Task: estimate the PBEsol on HSE06 geometries result for the Al_Zr-v_O complex in monoclinic zirconia (charge +2, spin 1/2, on the O site with 3 Zr at a mean 2.09 Å, about C1 symmetry, nucleus: Zr with 7 O at 2.04 to 2.30 Å, 4.35 Å from the atom with the most spin) (remark: the isotropic part lacks core polarization).
Answer: ⁹¹Zr anisotropic hyperfine coupling constant b (A∥ = a + 2b) -2.85 MHz